We ran r2SCAN+rVV10 on Cu11Mg2BeInSn5Te20 (space group P1) and found that its magnetic moment is 0.00 μB per atom.
When Ni2ZnGe3 (space group R-3m) is calculated with r²SCAN, the volume is 14.8 Å³ per atom.
When intermetallic LiSc$_{7}$Zn$_{8}$ (space group Pm$\bar{3}$m) is calculated with r²SCAN, the bulk modulus is 75 GPa.
We ran r2SCANh on CuAu-ordered AgInSe2 (space group P-4m2) and found that its formation energy is -0.57 eV per atom. Experiment gives AgInSe2 (I-42d) a formation enthalpy of -0.6265 eV/atom.